Relaxed structures from a DFT study of Si on Hf's site next to a vacancy of Hf in HfZrO4 (Pc); polar orthorhombic phase, Hf and Zr in alternate (001) planes

They can include metastable forms, forms that only their symmetry keeps from distorting, and reference structures, such as a clean host or a free molecule. Many lattices were held, and may come from another functional. Learned potentials proposed many of the starting structures, and made any amorphous part.

A supercell with the defect (14 Hf, 64 O, 1 Si and 16 Zr atoms, charge -4), relaxed in r2SCAN:
95
Lattice="10.5309 0 -0.0159 -0.0154 5.0511 10.1562 5.2654 -10.1022 -0.008" pbc="T T T"
Hf 10.712 -8.919 -0.016
Hf 8.113 -6.244 -0.008
Hf 5.392 -3.897 0.019
Hf 10.738 -3.831 -0.008
Hf 2.83 -1.172 0.021
Hf 8.08 -1.184 0.003
O 11.961 -5.267 1.23
O 6.702 -5.24 1.249
O 4.054 -4.933 1.23
O 9.33 -4.852 1.207
O 1.392 -0.173 1.193
O 9.318 0.198 1.208
O 6.677 -0.222 1.261
O 4.062 0.168 1.253
O 5.945 -7.915 1.748
O 8.621 -7.233 1.748
O 13.836 -7.238 1.815
O 5.912 -2.902 1.818
O 11.198 -2.879 1.807
O 8.565 -2.201 1.78
O 11.216 -7.967 1.864
O 3.296 -2.173 1.855
Zr 10.386 -6.21 2.515
Zr 7.72 -3.884 2.513
Zr 7.755 1.129 2.478
Zr 5.058 -6.272 2.636
Zr 13.006 -3.937 2.614
Zr 5.068 -1.188 2.559
Zr 10.403 -1.156 2.579
Zr 2.407 1.194 2.594
O 8.966 -0.02 3.635
O 11.622 -5.102 3.686
O 4.007 -4.719 3.716
O 1.387 -0.372 3.695
O 6.491 -5.257 3.818
O 9.067 -4.889 3.779
O 6.429 -0.173 3.811
O 3.896 0.249 3.814
O 7.343 -7.84 4.228
O 7.136 -2.861 4.33
O 15.164 -7.371 4.361
O 9.96 -7.18 4.406
O 9.8 -2.211 4.406
O 4.541 -2.121 4.426
O 12.476 -2.906 4.456
O 7.425 1.973 4.554
Hf 8.048 -6.23 5.049
Hf 8.023 -1.188 5.012
Hf 5.359 -3.912 5.051
Hf 10.728 -3.92 5.076
Hf 2.748 -1.113 5.06
Hf 5.417 1.171 5.093
Si 8.865 2.05 5.355
O 9.058 0.526 6.093
O 6.662 -5.231 6.309
O 9.238 -4.776 6.322
O 6.584 -0.245 6.347
O 4 0.226 6.311
O 11.791 -5.213 6.387
O 14.611 -4.741 6.395
O 11.938 -0.258 6.382
O 8.608 2.805 6.81
O 5.983 -2.861 6.908
O 11.194 -2.852 6.943
O 3.29 -2.155 6.939
O 8.589 -2.017 6.883
O 3.325 2.913 6.878
O 5.905 2.125 6.964
O 0.7 2.218 7.187
Zr 12.981 -3.948 7.519
Zr 10.416 -1.104 7.513
Zr 10.359 -6.183 7.563
Zr 15.616 -6.175 7.572
Zr 7.728 -3.823 7.57
Zr 5.018 -1.199 7.583
Zr 2.374 1.208 7.567
Zr 7.591 1.105 7.69
O 6.506 -5.219 8.843
O 9.114 0.184 8.812
O 11.755 -5.264 8.908
O 14.359 -4.881 8.877
O 9.128 -4.843 8.874
O 6.445 -0.218 8.912
O 11.737 -0.194 8.9
O 3.827 0.199 8.874
O 7.191 -2.858 9.42
O 4.533 -2.194 9.434
O 9.835 -2.176 9.418
O 12.449 -2.902 9.491
O 1.955 2.164 9.549
O 7.158 2.164 9.464
O 4.553 2.875 9.476
O 9.786 2.884 9.454
Hf 5.44 -3.882 10.126
Hf 13.325 -1.18 10.122

A supercell with the defect (14 Hf, 64 O, 1 Si and 16 Zr atoms, charge -4), relaxed in HSE06:
95
Lattice="10.5309 0 -0.0159 -0.0154 5.0511 10.1562 5.2654 -10.1022 -0.008" pbc="T T T"
Hf 10.716 -8.913 -0.007
Hf 8.115 -6.247 -0.005
Hf 5.392 -3.894 0.023
Hf 10.743 -3.817 0.009
Hf 2.837 -1.176 0.031
Hf 8.081 -1.191 0.01
O 11.982 -5.254 1.244
O 6.725 -5.223 1.246
O 4.076 -4.95 1.234
O 9.348 -4.865 1.208
O 1.412 -0.158 1.193
O 9.335 0.185 1.217
O 6.696 -0.21 1.268
O 4.084 0.151 1.258
O 5.961 -7.9 1.737
O 8.641 -7.252 1.725
O 13.851 -7.257 1.805
O 5.923 -2.888 1.804
O 11.212 -2.862 1.799
O 3.309 -2.188 1.844
O 8.578 -2.22 1.765
O 11.235 -7.95 1.851
Zr 10.384 -6.209 2.52
Zr 7.717 -3.882 2.518
Zr 7.755 1.126 2.486
Zr 5.057 -6.281 2.647
Zr 13.007 -3.933 2.63
Zr 5.068 -1.196 2.572
Zr 10.402 -1.16 2.591
Zr 2.415 1.194 2.594
O 8.946 -0.044 3.63
O 11.601 -5.078 3.684
O 3.998 -4.729 3.72
O 1.381 -0.362 3.694
O 6.473 -5.246 3.817
O 9.047 -4.906 3.773
O 6.411 -0.164 3.812
O 3.882 0.24 3.818
O 7.343 -7.814 4.194
O 15.151 -7.394 4.34
O 7.123 -2.851 4.309
O 9.961 -7.191 4.385
O 12.467 -2.895 4.444
O 9.789 -2.224 4.385
O 4.527 -2.129 4.411
O 7.425 1.963 4.546
Hf 8.014 -1.195 5.019
Hf 8.044 -6.23 5.053
Hf 5.349 -3.911 5.057
Hf 10.727 -3.91 5.09
Hf 2.738 -1.11 5.069
Hf 5.411 1.173 5.102
Si 8.863 2.036 5.349
O 9.048 0.519 6.089
O 6.668 -5.218 6.309
O 9.242 -4.782 6.327
O 4.002 0.218 6.318
O 11.788 -5.194 6.406
O 14.621 -4.74 6.413
O 11.944 -0.254 6.406
O 6.582 -0.239 6.353
O 8.622 2.794 6.8
O 5.995 -2.845 6.892
O 11.206 -2.835 6.93
O 3.301 -2.166 6.927
O 8.604 -2.031 6.868
O 5.916 2.141 6.95
O 3.341 2.901 6.861
O 0.725 2.248 7.171
Zr 12.979 -3.941 7.534
Zr 10.417 -1.111 7.535
Zr 10.357 -6.181 7.569
Zr 15.615 -6.174 7.581
Zr 7.723 -3.823 7.574
Zr 5.014 -1.203 7.587
Zr 2.369 1.216 7.579
Zr 7.584 1.109 7.688
O 6.489 -5.2 8.841
O 9.091 0.166 8.803
O 11.739 -5.251 8.916
O 9.114 -4.853 8.876
O 14.342 -4.893 8.885
O 6.426 -0.199 8.907
O 11.72 -0.174 8.913
O 3.811 0.185 8.878
O 7.187 -2.844 9.402
O 4.528 -2.204 9.42
O 9.835 -2.185 9.401
O 7.152 2.175 9.445
O 9.782 2.874 9.44
O 12.443 -2.888 9.473
O 1.95 2.178 9.538
O 4.547 2.865 9.459
Hf 5.441 -3.875 10.137
Hf 13.328 -1.181 10.134

A supercell with the defect (14 Hf, 64 O, 1 Si and 16 Zr atoms, charge -4), relaxed in PBEsol:
95
Lattice="10.5309 0 -0.0159 -0.0154 5.0511 10.1562 5.2654 -10.1022 -0.008" pbc="T T T"
Hf 10.71 -8.915 -0.015
Hf 8.114 -6.245 -0.011
Hf 5.391 -3.897 0.016
Hf 10.737 -3.83 -0.009
Hf 2.83 -1.172 0.02
Hf 8.078 -1.186 0.005
O 11.96 -5.265 1.237
O 4.052 -4.933 1.234
O 9.327 -4.851 1.215
O 1.39 -0.172 1.197
O 9.318 0.196 1.217
O 6.699 -5.241 1.255
O 6.675 -0.22 1.269
O 4.061 0.167 1.261
O 5.952 -7.911 1.741
O 8.629 -7.239 1.739
O 13.842 -7.244 1.806
O 5.915 -2.899 1.813
O 11.2 -2.873 1.802
O 3.298 -2.176 1.85
O 8.566 -2.204 1.78
O 11.222 -7.961 1.859
Zr 10.382 -6.208 2.513
Zr 7.716 -3.886 2.512
Zr 7.754 1.127 2.476
Zr 5.058 -6.267 2.626
Zr 13.001 -3.936 2.611
Zr 5.064 -1.189 2.558
Zr 10.4 -1.154 2.577
Zr 2.408 1.189 2.585
O 8.967 -0.015 3.643
O 11.616 -5.096 3.687
O 4.001 -4.721 3.715
O 1.386 -0.371 3.694
O 6.487 -5.258 3.82
O 9.062 -4.889 3.782
O 6.426 -0.179 3.813
O 3.895 0.248 3.817
O 7.347 -7.839 4.212
O 15.169 -7.375 4.338
O 7.132 -2.867 4.322
O 9.962 -7.179 4.397
O 12.473 -2.904 4.447
O 9.795 -2.209 4.396
O 4.539 -2.122 4.418
O 7.421 1.962 4.55
Hf 8.049 -6.232 5.048
Hf 5.355 -3.916 5.049
Hf 8.018 -1.194 5.01
Hf 10.725 -3.914 5.077
Hf 2.751 -1.112 5.058
Hf 5.418 1.171 5.093
Si 8.877 2.031 5.348
O 9.069 0.503 6.108
O 6.658 -5.231 6.315
O 9.236 -4.776 6.33
O 4.002 0.225 6.319
O 11.786 -5.205 6.399
O 14.608 -4.74 6.406
O 11.942 -0.253 6.389
O 6.584 -0.246 6.354
O 8.616 2.794 6.812
O 5.984 -2.857 6.903
O 11.199 -2.838 6.936
O 3.293 -2.158 6.935
O 8.59 -2.026 6.88
O 3.331 2.908 6.873
O 5.91 2.133 6.961
O 0.709 2.231 7.184
Zr 12.973 -3.944 7.526
Zr 10.407 -1.095 7.51
Zr 10.351 -6.178 7.566
Zr 15.61 -6.17 7.577
Zr 7.72 -3.825 7.566
Zr 5.014 -1.198 7.583
Zr 2.372 1.208 7.569
Zr 7.583 1.102 7.686
O 6.502 -5.219 8.846
O 9.109 0.187 8.817
O 11.749 -5.262 8.914
O 14.352 -4.878 8.885
O 9.122 -4.841 8.878
O 6.44 -0.219 8.915
O 11.732 -0.193 8.903
O 3.823 0.2 8.877
O 7.189 -2.859 9.412
O 4.531 -2.191 9.427
O 9.835 -2.172 9.405
O 9.785 2.888 9.45
O 12.448 -2.903 9.481
O 1.956 2.161 9.544
O 7.156 2.162 9.458
O 4.552 2.878 9.467
Hf 5.44 -3.88 10.124
Hf 13.324 -1.179 10.12

A supercell with the defect (14 Hf, 64 O, 1 Si and 16 Zr atoms, charge -4), relaxed in RPBE:
95
Lattice="10.5309 0 -0.0159 -0.0154 5.0511 10.1562 5.2654 -10.1022 -0.008" pbc="T T T"
Hf 8.111 -6.242 -0.009
Hf 5.391 -3.897 0.012
Hf 2.828 -1.17 0.013
Hf 8.079 -1.181 -0.001
O 11.941 -5.28 1.222
O 4.031 -4.914 1.231
O 9.312 -4.835 1.209
O 1.375 -0.187 1.196
O 9.303 0.21 1.207
O 6.678 -5.253 1.254
O 6.659 -0.231 1.261
O 4.041 0.186 1.255
O 5.934 -7.923 1.765
O 8.603 -7.215 1.781
O 13.824 -7.225 1.832
O 5.905 -2.909 1.838
O 11.189 -2.891 1.822
O 8.555 -2.185 1.807
O 11.202 -7.976 1.886
O 3.287 -2.164 1.872
Zr 10.387 -6.204 2.509
Zr 7.717 -3.887 2.507
Zr 7.755 1.13 2.476
Zr 5.048 -6.265 2.628
Zr 13.003 -3.945 2.601
Zr 5.063 -1.182 2.551
Zr 10.403 -1.15 2.569
Zr 2.396 1.195 2.597
O 11.654 -5.138 3.692
O 4 -4.723 3.718
O 1.382 -0.373 3.695
O 9.001 0.024 3.651
O 6.502 -5.275 3.811
O 9.083 -4.873 3.775
O 6.449 -0.181 3.804
O 3.908 0.258 3.805
O 7.342 -7.889 4.275
O 7.156 -2.881 4.349
O 15.195 -7.348 4.381
O 9.964 -7.161 4.425
O 9.82 -2.191 4.42
O 4.561 -2.108 4.439
O 12.491 -2.922 4.464
O 7.422 2.004 4.548
Hf 8.048 -6.244 5.042
Hf 5.359 -3.916 5.046
Hf 8.037 -1.186 5.003
Hf 10.732 -3.932 5.061
Hf 2.748 -1.113 5.051
Hf 5.424 1.176 5.085
Si 8.874 2.058 5.354
O 9.076 0.527 6.106
O 6.651 -5.245 6.311
O 9.232 -4.77 6.319
O 6.583 -0.252 6.344
O 3.991 0.237 6.308
O 11.798 -5.236 6.369
O 14.59 -4.749 6.378
O 11.915 -0.251 6.355
O 8.589 2.819 6.821
O 5.969 -2.876 6.933
O 8.578 -2.011 6.902
O 3.311 2.922 6.903
O 11.184 -2.865 6.961
O 3.276 -2.145 6.958
O 5.897 2.117 6.983
O 11.207 2.199 7.174
Zr 12.977 -3.956 7.507
Zr 10.414 -1.1 7.496
Zr 10.359 -6.18 7.554
Zr 15.615 -6.175 7.56
Zr 7.728 -3.827 7.563
Zr 5.016 -1.194 7.575
Zr 2.367 1.203 7.552
Zr 7.594 1.1 7.683
O 6.519 -5.24 8.839
O 9.13 0.2 8.81
O 11.768 -5.279 8.894
O 14.371 -4.866 8.867
O 9.139 -4.828 8.867
O 6.457 -0.237 8.908
O 11.75 -0.212 8.882
O 3.837 0.216 8.863
O 7.208 -2.88 9.436
O 4.549 -2.173 9.446
O 9.848 -2.156 9.438
O 12.465 -2.924 9.504
O 7.175 2.143 9.479
O 4.571 2.898 9.491
O 9.8 2.903 9.466
O 1.971 2.144 9.554
Hf 5.441 -3.883 10.116
Hf 10.694 -3.869 10.135
Hf 13.324 -1.181 10.11
Hf 10.721 1.215 10.133
